Computed values

Q: What does r2SCAN+rVV10 give for a free-standing 2D crystal of MoTe4Br (space group P-1) (N = 2 layers)?
A: The VBM depth below vacuum is 5.16 eV.

Task: estimate the HSE06@PBE result for a neutral missing Se atom in a sheet of WSSe (36-atom supercell) (remark: doubtful).
Answer: VBM depth below vacuum 5.36 eV

Q: What does DFT-PBE give for a (11-20)-oriented BiBaLi surface (space group P-6m2) (film 9.7 angstroms in thickness)?
A: The VBM depth below vacuum is 2.76 eV.

Task: estimate the PBE0@PBE result for a free-standing 2D crystal of Sb2SeTe2 (space group R3m) (N = 3 layers) (remark: doubtful).
Answer: VBM depth below vacuum 4.47 eV

Q: What does LAK give for a (010)-oriented Al4GaSb5 surface (space group Imm2) (film 10.9 angstroms in thickness)?
A: The VBM depth below vacuum is 4.93 eV.

Q: What does DFT-PBE give for the (100) surface of CsLiTeO4 (space group I-4) (6.0 Å film)?
A: The VBM depth below vacuum is 5.79 eV.

Q: What does r2SCAN+rVV10 give for a free-standing 2D crystal of SnGeSe2 (space group Pmc21) (N = 3 layers) (remark: doubtful)?
A: The VBM depth below vacuum is 4.95 eV.

Task: estimate the DFT-PBE result for the (001) surface of MgO (space group Fm-3m) (12.6 Å film).
Answer: VBM depth below vacuum 5.23 eV
Measurements on MgO (Fm-3m) find an ionisation energy of 9.1 eV (UPS).

Task: estimate the vdW-DF-cx result for a (11-20)-oriented NaCsF2 surface (space group R-3m) (film 9.5 angstroms in thickness).
Answer: VBM depth below vacuum 5.46 eV

Q: What does DFT-PBEsol give for a (100)-oriented t-HfO2 surface (film 10.7 angstroms in thickness)?
A: The VBM depth below vacuum is 5.74 eV.

Q: What does hybrid DFT (HSE06) give for a (11-20)-oriented ZnBeO2 surface (space group P3m1) (film 5.9 angstroms in thickness)?
A: The VBM depth below vacuum is 7.30 eV.

Q: What does DFT (r2SCAN) give for a (10-10)-oriented Al3In3SbP2As3 surface (space group P31m) (film 6.2 angstroms in thickness)?
A: The VBM depth below vacuum is 5.51 eV.